the reactant complex of the gas-phase protolysis Ni(NH2)Cl + NH3 → Ni(NH2)2 + HCl, triplet; PBE0-D3(BJ)//ωB97X-D3(BJ) (remark: not checked against measurements); enthalpy at 298 K with respect to the infinitely separated reactants: -98.3 kJ/mol
reactant complex (RC) for the abstraction Hf(CH3O)4(g) + Cl(g) → Hf(CH3O)3(HCHO)(g) + HCl(g), doublet; ωB97M-V//ωB97X-D3(BJ) (remark: not checked against measurements); enthalpy at 298 K with respect to the infinitely separated reactants: -86.1 kJ/mol
reactant-side complex (gas-phase ligand exchange, PtH3F3 + BH3 → PtH4F2 + BH2F), triplet; ωB97M-V//ωB97X-D3(BJ) (remark: not checked against measurements; a species has a lower, rearranged form; strong spin-orbit coupling is left out); enthalpy at 298 K with respect to the infinitely separated reactants: -251.9 kJ/mol
an intermediate of the gas-phase ligand exchange Rh(hfac)(CO)2 + Si2H6 → RhH(CO)2 + CF3C(O)CHC(CF3)OSiH2SiH3, singlet, whose only reacting bonds are the old Rh-O and the new Rh-H; hfac: hexafluoroacetylacetonate; r2SCAN-D4//ωB97X-D3(BJ) (remark: not checked against measurements); enthalpy at 298 K with respect to the infinitely separated reactants: -17.8 kJ/mol